Computed values

Formula, Space group, Functional, Result
FeY7I12, R-3, r2SCAN+rVV10, saturation magnetisation μ_0M_s 0.016 T
LaOSe, I4/mmm, HSE, calculated band gap Eg 2.12 eV
Nb2PS10, P2_12_12, r2SCAN+rVV10, C11 93.9 GPa; C12 10.0 GPa; C13 12.1 GPa; C22 22.2 GPa; C23 3.2 GPa; C33 21.4 GPa
C13H14Br2, P-1, r2SCAN+rVV10, C45 1.2 GPa; C46 0.7 GPa; C56 -1.2 GPa
Sn2PbBaSe4, P2/m, r2SCAN+rVV10 shifted to the HSE06 gap, refractive index extrapolated to infinite wavelength 3.77; high-frequency relative permittivity 14.2; optical constant n at 589 nm 4.71; Δn (long-wavelength limit) 0.040; birefringence value (Δn) at λ = 589 nm 0.446; lowest photon energy with direct absorption coefficient α_dir ≥ 1 μm⁻¹ 0.99 eV
MnSrK2F6, P2_1/c, r2SCAN+U, site-resolved magnetic moment (Mn) 4.28 μ_B
NbCu2EuSr2O8, I4/mcm, r²SCAN, me* 24.00 mₑ
TiVP3O12, R3c, r²SCAN, formation energy relative to the convex hull 34 meV/atom; cohesion energy 5.70 eV atom⁻¹; density 2.86 g cm⁻³